First-principles data

the gas-phase ligand exchange Ni(CH2CHCH2)Cp + BH3 → NiHCp + BH2CH2CHCH2
functional: ωB97X-D3(BJ)
Ni-C distance (reacting bond in the first reactant): 1.94 Å
Ni-C Mayer bond order (reacting bond in the first reactant): 1.96
Hirshfeld charge on the Ni in the first reactant: 0.10 e
B-H distance (reacting bond in the second reactant): 1.20 Å
B-H Mayer bond order (reacting bond in the second reactant): 0.98
Hirshfeld charge on the B in the second reactant: 0.18 e